Ag2ZnPbSe4 (I-42m, tetragonal), at 3 GPa / HSE06 / volume 26 Å³/atom
In2Ga3Sb5 (I-4m2, tetragonal) / r2SCAN (remark: without LO-TO splitting) / top optical phonon 217 cm-1
LuBiO4 (C2/c) / PBEsol / bulk modulus 144 GPa
Ga3AlSb4 (Amm2), +2.4% uniaxial strain along [001], other dimensions held / PBEsol / lowest optical phonon at the zone centre (negative if imaginary) 41.71 cm⁻¹